DFT results

aluminum nitride AlN, Ca_Al–Li_Al complex, charge 0, spin 1/2, about C1 symmetry, nucleus: Al with 4 N at 1.84 to 1.96 Å, 2.79 Å from the atom with the most spin by r2SCAN on HSE06 geometries => aluminum-27 nuclear quadrupole coupling eQV_zz/h 11.0 MHz, spin-up minus spin-down electron count in the atom's Voronoi cell 0.003 electrons
theta-Al2O3 (C2/m), Mg on Al's site next to Mg on Al's site, charge +1, spin 3/2, on the Al site with 4 O at a mean 1.77 Å and the Al site with 6 O at a mean 1.93 Å, about C1 symmetry, nucleus: Al with 6 O at 1.88 to 1.93 Å, 1.88 Å from the atom with the most spin by HSE06 => aluminum-27 nuclear quadrupole coupling eQV_zz/h 2.06 MHz, asymmetry parameter of the electric-field-gradient (EFG) tensor 0.48, spin-up minus spin-down electron count in the atom's Voronoi cell -0.006 electrons, l = 0 projected spin population in the atom's PAW sphere -0.002 electrons, p-orbital spin population in the atom's PAW sphere -0.005 electrons, N_d↑ − N_d↓ in the atom's PAW sphere -0.002 electrons